First-principles data

| formula | system | theory | remark | result |
|---|---|---|---|---|
| clean W(110) surface | reaction [C4H9S]* + MoOCl4 → Cl* + [C4H9S]MoOCl3* at a full inhibitor layer of butanethiol (bound by BuSH → C4H9S* + ½ H2; 6.1 per nm²), 1.48 nm² cell, gas at 10 Pa | transition-state theory on r²SCAN+rVV10 | not checked against measurements; each molecule is taken to wait as the bound ion; from a constrained structure, not a true saddle; the adsorbed precursor is ionized, so this holds only at about one per cell; the top may be a constrained point on the way into the layer; with estimated vibrations | log10 of the pre-exponential factor for the reaction from the adsorbed state in s⁻¹ at 400 °C 12.2; log10 of the rate constant from the adsorbed state in s⁻¹ at 400 °C -9.6 |
| amorphous HfO2 surface with an OH density of 6.7 nm⁻² | reaction O-H* + Hf(NMe2)4 → O-Hf(NMe2)3* + HNMe2 (Hf(NMe2)4 = tetrakis(dimethylamido)hafnium) at a full inhibitor layer of octylphosphonic acid (bound by OctPO3H2 + OH* → PC8H17O3* + H* + H2O; 5.0 per nm²), less one molecule per cell,, 1.19 nm² cell, gas at 10 Pa | transition-state theory on r²SCAN+rVV10 | not checked against measurements; from a constrained structure, not a true saddle; one patch of a glass that a learned potential made; the reference layer relaxed to a lower form; with estimated vibrations | log10 of the pre-exponential factor for the reaction from the adsorbed state in s⁻¹ at 250 °C 9.9; log10 of the rate constant from the adsorbed state in s⁻¹ at 250 °C -41.7 |
| disordered RuO2 layer on Ru(0001), with 3.8 OH per nm² (a model of ruthenium's native oxide) | reaction O-H* + Ru(tmm)(CO)3 → O-Ru(CO)3(tmm·H)* (Ru(tmm)(CO)3 = tricarbonyl(trimethylenemethane)ruthenium) at a full inhibitor layer of butylphosphonic acid (bound by BuPO3H2 + OH* → PC4H10O3* + H2O; 3.8 per nm²), less one molecule per cell,, 1.57 nm² cell, gas at 10 Pa | transition-state theory on r²SCAN+rVV10 | not checked against measurements; a surface atom is drawn up, over an unknown barrier; from a constrained structure, not a true saddle; one patch of a glass that a learned potential made; the reference layer relaxed to a lower form; with estimated vibrations | log10 of the pre-exponential factor for the reaction from the adsorbed state in s⁻¹ at 250 °C 12.4; log10 of the rate constant from the adsorbed state in s⁻¹ at 250 °C -22.2 |
| clean TiSi2(001) with the C54 structure | reaction C5H13O2Si* + H2O → C5H14O3Si + H* at a full inhibitor layer of trimethoxy(propyl)silane (bound by Si(nPr)(OMe)3 → SiC5H13O2* + CH3O*; 1.3 per nm²), 1.57 nm² cell, gas at 10 Pa | transition-state theory on r²SCAN+rVV10 | this method missed its lab check on layers' densities and losses; a higher saddle may lie on the way; other bonds change too; the slab has a lower form; with estimated vibrations | log10 of the pre-exponential factor for the reaction from the adsorbed state in s⁻¹ at 250 °C 12.9; log10 of the rate constant from the adsorbed state in s⁻¹ at 250 °C 4.9 |
| bare Ru(0001) | reaction [C6H6N]* + HfCp2Me2 → Me* + [C6H6N]Hf(C5H5)2Me* (HfCp2Me2 = bis(cyclopentadienyl)dimethylhafnium) at a full inhibitor layer of aniline (bound by aniline → C6H6N* + ½ H2; 1.9 per nm²), less one molecule per cell,, 1.57 nm² cell, gas at 10 Pa | transition-state theory on r²SCAN+rVV10 | not checked against measurements; from a constrained structure, not a true saddle; with estimated vibrations | log10 of the pre-exponential factor for the reaction from the adsorbed state in s⁻¹ at 250 °C 13.1; log10 of the rate constant from the adsorbed state in s⁻¹ at 250 °C 4.8 |
| amorphous SiO2 surface with an OH density of 4.1 nm⁻² | reaction [C6H5O3P]H* + Ru(EtCp)2 → [C6H5O3P]Ru(EtCp)* + EtCpH (Ru(EtCp)2 = bis(ethylcyclopentadienyl)ruthenium) at a full inhibitor layer of phenylphosphonic acid (bound by PhPO3H2 + OH* → PC6H6O3* + H2O; 3.4 per nm²), less one molecule per cell,, 1.45 nm² cell, gas at 10 Pa | transition-state theory on r²SCAN+rVV10 | not checked against measurements; an unconfirmed saddle; one patch of a glass that a learned potential made; the slab has a lower form; with estimated vibrations | log10 of the pre-exponential factor for the reaction from the adsorbed state in s⁻¹ at 250 °C 11.1; log10 of the rate constant from the adsorbed state in s⁻¹ at 250 °C -12.6 |
| pristine (100) surface of TiN | reaction Si2Cl6 → Si(SiCl3)Cl2* + Cl* at a full inhibitor layer of butanethiol (bound by BuSH → C4H9S* + ½ H2; 5.6 per nm²), 1.78 nm² cell, gas at 10 Pa | transition-state theory on r²SCAN+rVV10 | not checked against measurements; from a constrained structure, not a true saddle; the reference layer relaxed to a lower form; with estimated vibrations | log10 of the pre-exponential factor for the reaction from the adsorbed state in s⁻¹ at 400 °C 11.8; log10 of the rate constant from the adsorbed state in s⁻¹ at 400 °C -16.8 |
| clean Cu(111) surface | reaction [C8H17O3P]H* + HfCp(NMe2)3 → [C8H17O3P]Hf(C5H5)(NMe2)2* + HNMe2 (HfCp(NMe2)3 = (cyclopentadienyl)tris(dimethylamido)hafnium) at a full inhibitor layer of octylphosphonic acid (bound by OctPO3H2 → PC8H18O3* + ½ H2; 5.4 per nm²), 1.48 nm² cell, gas at 10 Pa | transition-state theory on r²SCAN+rVV10 | not checked against measurements; from a constrained structure, not a true saddle; with estimated vibrations | log10 of the pre-exponential factor for the reaction from the adsorbed state in s⁻¹ at 250 °C 12.7; log10 of the rate constant from the adsorbed state in s⁻¹ at 250 °C -89.1 |
| rutile SnO2(110) bearing 4.7 on-top (terminal) OH and 4.7 bridging OH per square nanometre | reaction O-H* + Hf(NMe2)4 → O-Hf(NMe2)3* + HNMe2 (Hf(NMe2)4 = tetrakis(dimethylamido)hafnium) at a full inhibitor layer of (dimethylamino)trimethylsilane (bound by SiMe3(NMe2) + H* → SiC3H9* + C2H7N; 2.3 per nm²), 1.29 nm² cell, gas at 10 Pa | transition-state theory on r²SCAN+rVV10 | not checked against measurements; from a constrained structure, not a true saddle; may be too low, as electrons probably enter the slab's coarsely sampled conduction band; sensitive to the slab's thickness; with estimated vibrations | log10 of the pre-exponential factor for the reaction from the adsorbed state in s⁻¹ at 250 °C 9.9; log10 of the rate constant from the adsorbed state in s⁻¹ at 250 °C -11.5 |
| clean Mo(110) surface | reaction MoO2Cl2 → MoO2Cl* + Cl* at a full inhibitor layer of pinacolborane (bound by HBpin → BC6H12O2* + ½ H2; 2.6 per nm²), 1.54 nm² cell, gas at 10 Pa | transition-state theory on r²SCAN+rVV10 | not checked against measurements; from a constrained structure, not a true saddle; the adsorbed precursor is ionized, so this holds only at about one per cell; the top may be a constrained point on the way into the layer; with estimated vibrations | log10 of the pre-exponential factor for the reaction from the adsorbed state in s⁻¹ at 400 °C 12.2; log10 of the rate constant from the adsorbed state in s⁻¹ at 400 °C 3.3 |